PBEsol on r2SCAN geometries gives Ir_Sc in scandium trialuminide (Al3Sc) in Pm-3m, No. 221 (remark: not checked against measurements) a dissolution energy of Ir with elemental bulk Ir and Sc as reference states of 1.49 eV.
r2SCAN+rVV10 gives one Kr atom in non-crystalline HfSiO4 (site of lowest insertion energy in one supercell, nearest atom of the unperturbed glass 2.59 Å from its center, tightest contact Kr–O 2.82 Å) (remark: not checked against measurements; a learned potential made the glass) an E_sol (vs. free gas, < 0 if bound) of 0.22 eV and a zero-point energy (ZPE) contribution to the energy of solution of 0.02 eV.